Computed values

Crystal & Space group & System & Method & Remark & Result \\
\hline
tetragonal NbAl$_3$ & I4/mmm & V_Al–Cl complex, lowest-energy Al site & r²SCAN & not checked against measurements & base-10 logarithm of the number of vacancies per host atom needed to bind half of the chlorine atoms at 100 °C -61.9; base-10 logarithm of the number of vacancies per host atom needed to bind half of the chlorine atoms at 400 °C -34.4; base-10 logarithm of the number of vacancies per host atom needed to bind half of the chlorine atoms at 800 °C -21.6 \\
Nb_5 cluster on the clean distorted cubic TaN(100) surface & - & non-reacted adsorption configuration & r2SCAN+rVV10 & this method missed its lab check; rests on an intact structure that is metastable against reacting with the surface; the slab's magnetism may be an artefact; a soft, vacancy-free slab, unlike the real crystal & relative energy of the upright or heaped isomer with respect to the flat-lying isomer 0.44 eV \\
amorphous oxide of In and Ga in the atomic ratio 1:2 & - & O atom (neighbours Ga at 1.84 Å (which has 4 O), In at 2.10 Å (6 O), In at 2.16 Å (5 O); 2.51 Å from the defect) at interstitial H (charge -1; as H on metal; nearest metals In at 1.8 Å, In at 1.9 Å, Ga at 2.6 Å, Ga at 3.0 Å and Ga at 3.1 Å) & HSE06 ΔSCF on r2SCAN geometries & not checked against measurements; a learned potential made the glass; usually not the lowest form at this charge; includes a lasting rearrangement of the glass; without the cell's charged background, about 0.2 eV higher per unit of positive charge & O 1s core-level binding energy shift relative to the O average in the defect-free film -0.33 eV \\
reactant complex of the gas-phase oxidative addition Ru(cod)(CO)2 + CH3OH → RuH(CH3O)(cod)(CO)2 & - & singlet; cod: 1,5-cyclooctadiene & ωB97X-D3(BJ) & - & S − ΣS(free reactants) at 298 K, 1 bar -165.7 J/(mol K); sum of Hirshfeld charges on the atoms of the first reactant -0.15 e \\
ZrSiO4 & I41/amd & Rh on Zr's site & r2SCAN with HSE06 band edges & less sure for a partly filled d or f shell; the host's gap may be too narrow & ε(2+/+) − E$_v$ 0.64 eV; E$_c$ − ε(2+/+) 5.81 eV; ε(+/0) − E$_v$ 1.11 eV; E$_c$ − ε(+/0) 5.34 eV; ε(0/−) − E$_v$ 2.04 eV; E$_c$ − ε(0/−) 4.41 eV \\
gas-phase reaction TiF$_4$ + HBr → TiBrF$_3$ + HF & - & - & CCSD(T)//ωB97X-D3(BJ) & the same calculation in ωB97M-V missed its lab check on transition metals' reaction enthalpies & ΔH of reaction at 298 K 23.4 kJ/mol \\
alpha-quartz SiO$_2$ & - & Ir$_{\mathrm{Si}}$ defect, charge -1, spin 1, about C2 symmetry, nucleus: Ir with 4 O at 1.94 to 1.95 Å, part of the defect and with the most spin & r2SCAN on HSE06 geometries & - & net unpaired spin inside the atomic Voronoi polyhedron 1.385 electrons \\
gaseous Ni(OH)2 & - & name: dihydroxonickel & binary-encounter-Bethe (BEB) theory on G0W0 levels//ωB97X-D3(BJ) & not checked against measurements & total ionization cross section at an incident electron energy of 100 eV 7.74 Å²; total ionization cross section at an incident electron energy of 200 eV 7.04 Å²; total ionization cross section at an incident electron energy of 500 eV 4.76 Å²; total ionization cross section at an incident electron energy of 1000 eV 3.08 Å² \\